Computed values

DFT-r2SCAN gives a Pt_Al center in sapphire (Al2O3) (defect charge of -3) a Bader charge of O (mean over 2 atoms 2.0 Å from the defect's centre) of -1.52 e, a Bader charge of O (one atom 2.4 Å from the defect's centre) of -1.62 e, a Bader charge of Al (one atom 2.4 Å from the defect's centre) of 2.49 e, a Bader charge of O (mean over 2 atoms 2.7 Å from the defect's centre) of -1.66 e, a Bader charge of Al (one atom 2.7 Å from the defect's centre) of 2.51 e and a Bader charge of Al (mean over 2 atoms 2.8 Å from the defect's centre) of 2.50 e.

DFT-r2SCAN gives the (O_i–Ti_Hf) defect complex in monoclinic HfO2 (P21/c) (charge -2, on the O site with 3 Hf at 2.04 to 2.14 Å, atom: O with 3 Hf at 2.06 to 2.22 Å and 5 O at 2.36 to 2.60 Å, part of the defect) a Bader charge of O (ground state) of -1.28 e.

r2SCAN on r2SCAN+rVV10 geometries gives a surface O atom (bonded to In, and to Hf of the adsorbate; 0.2 Å above the adsorbate-free surface's top heavy atom) beside the adsorbed product of the step O-H* + O-HfCl3* → (O)2HfCl2* + HCl (earlier: HfCl4 binds at O-H and loses Cl as HCl) on a-InGaZnO4 (6.9 OH/nm²) (0.86 nm⁻² coverage) (remark: one small patch, and a learned potential made the glass; the surface is metastable, as it has a lower form; the product may have lower forms) a Bader charge of O (ground state) of -1.22 e and a Bader charge of O (with the core hole, counting its charge) of -0.73 e.

r2SCAN on r2SCAN+rVV10 geometries predicts that an O atom (in C6H15O3Si; bonded to C and Si; accepting an H bond from O) of reacted Si(OEt)4 (split into C6H15O3Si (on O) and C2H5O (on Si)) on dried amorphous SiO2, with strained, exposed Si and 1.4 free OH per nm² (coverage 0.69 per nm²) (remark: one small patch, and a learned potential made the glass; the surface is metastable, as it has a lower form; other products may be lower) has a Bader charge of O (ground state) of -1.40 e, a Bader charge of O (with the core hole, counting its charge) of -0.80 e and an adsorbate's gain of Bader electrons with the core hole (which overstates the charge transfer) of 0.11.